transition-state theory on HSE06-D3(BJ)//r2SCAN+rVV10 predicts that the reaction Si2H6(g) → SiH3* + SiH3* (dissociative adsorption; the two halves go to the two atoms of one dimer) at whichever two nearby dimer atoms give the lowest path (bare Si and bare Si) on clean Si(001)-(2×1) surface, εxx = εyy = +1.5% (in-plane supercell area 2.44 nm²) (remark: r2SCAN+rVV10 missed its lab check on barriers; a lower path may exist) has a log10 of the surface reaction rate constant in s⁻¹, starting from the adsorbed state, at 800 °C of 9.7 and a log10 of the surface reaction rate constant in s⁻¹, starting from the adsorbed state, at 1000 °C of 10.2.